Computed values

vdW-DF-cx predicts that Hf3Te2 (I4/mmm, #139) has a crystal density of 10.99 g/cc, an E_compound − E_competing phases of -6 meV/atom and a DOS at the Fermi level of 0.47 per eV per atom.
the study of adsorption in HSE06+D4 (starting from r²SCAN's structures) predicts that the (001) surface of AgGeSiP3 (Cm) has a ΔE_ads(CO) at the HSE06-D4 level of -0.43 eV.
r²SCAN gives Mn2CaGe2 (I4/mmm, #139) (elements: metals) a minimum site-exchange energy of two unlike atoms of 2.60 eV.
r²SCAN gives Pb2Ba3O7 (I4/mmm, #139) a ΔE_f of -2.09 eV atom⁻¹.